{"formula": "zinc-blende GaAs", "case": "Si substituting for Ga next to an As vacancy defect (SiGa–VAs), charge +1, spin 1/2, about Cs symmetry, nucleus: As with 4 Ga at 2.44 to 2.50 Å, 6.13 Å from the atom with the most spin, mean of 2 alike", "xc": "hybrid DFT (HSE06)", "remark": "this charge is never the stable one", "⁷⁵As NQCC [MHz]": 26.7, "asymmetry of the EFG tensor": 0.76, "Voronoi atomic spin population ρ [electrons]": 0.032, "s-projected spin magnetization within the atom's PAW sphere [electrons]": 0.003, "net p-electron spin within the atom's projector augmented-wave sphere [electrons]": 0.016}